First-principles data

Calculations on β-HfNI with HSE06 + SOC yield a 600 K intrinsic carrier concentration of 2.9e+14 per cm³.
Calculations on Y3NTe3 (P21/c) with r2SCAN + SOC yield a 600 K intrinsic carrier concentration of 2.5e+14 per cm³.
Calculations on Rh2UO6 (P42/mnm) with HSE06 + SOC (remark: The electrons are so heavy that they may hop rather than move in bands, which the calculation assumes) yield a 900 K intrinsic carrier concentration of 1.1e+16 per cm³.
With HSE06 + SOC, we obtain for AgIn5Se4S4 (P-42m) a 600 K intrinsic carrier concentration of 4.5e+14 per cm³.